Simulation summary

r2SCAN meta-GGA gives AgMg2Y (space group Cmcm) a color coordinate L* of 88, an a* value of -1, a colour coordinate b* of -1 and a CIELAB chroma C* of 2.

r2SCAN meta-GGA gives Sr2Pd3Zn (space group P63/mmc) a color coordinate L* of 77, an a* value of -1, a colour coordinate b* of 3 and a CIELAB chroma C* of 3.

r2SCAN meta-GGA gives IrPd4Al5 (space group P4/mmm) a color coordinate L* of 73, an a* value of 12, a colour coordinate b* of 21 and a CIELAB chroma C* of 25.

r2SCAN+rVV10 gives Bi6ZnBa2 (space group C2/m) a color coordinate L* of 84, an a* value of 0.00, a colour coordinate b* of 4 and a CIELAB chroma C* of 4.

r2SCAN meta-GGA predicts that Ga3Rh4MgSr2 (space group P-4m2) has a color coordinate L* of 80, an a* value of 1, a colour coordinate b* of 4 and a CIELAB chroma C* of 4.

r2SCAN meta-GGA gives AgYSb2 (space group P4/nmm) a color coordinate L* of 73, an a* value of 2, a colour coordinate b* of 0.00 and a CIELAB chroma C* of 2.

r2SCAN meta-GGA predicts that Sn2Pd2Ba (space group P21/m) has a color coordinate L* of 83, an a* value of -3, a colour coordinate b* of 22 and a CIELAB chroma C* of 22.

r2SCAN meta-GGA predicts that Ga2PtRh (space group P4/mmm) has a color coordinate L* of 74, an a* value of 1, a colour coordinate b* of 0.00 and a CIELAB chroma C* of 1.

r2SCAN meta-GGA predicts that Zn2Au5Sr2 (space group P4/mmm) has a color coordinate L* of 85, an a* value of -2, a colour coordinate b* of -4 and a CIELAB chroma C* of 4.

r2SCAN meta-GGA gives ZnCuRhBa (space group R3m) a color coordinate L* of 79, an a* value of -4, a colour coordinate b* of 3 and a CIELAB chroma C* of 5.

r2SCAN meta-GGA predicts that Cr2NbB4 (space group Immm) has a color coordinate L* of 78, an a* value of -1, a colour coordinate b* of 6 and a CIELAB chroma C* of 6.

r2SCAN meta-GGA predicts that rock-salt TiN has a color coordinate L* of 87, an a* value of -3, a colour coordinate b* of 54 and a CIELAB chroma C* of 54.

r2SCAN meta-GGA predicts that SnAg2Se2 (space group R-3m) has a color coordinate L* of 73, an a* value of 0.00, a colour coordinate b* of -4 and a CIELAB chroma C* of 4.

r2SCAN meta-GGA predicts that HfMgSc2As4 (space group P2/m) has a color coordinate L* of 73, an a* value of -2, a colour coordinate b* of 6 and a CIELAB chroma C* of 6.

r2SCAN meta-GGA predicts that Ga2CuPdSr (space group P4/nmm) has a color coordinate L* of 88, an a* value of 0.00, a colour coordinate b* of 10 and a CIELAB chroma C* of 10.

r2SCAN meta-GGA predicts that FeWB2 (space group Amm2) has a color coordinate L* of 79, an a* value of 0.00, a colour coordinate b* of 6 and a CIELAB chroma C* of 6.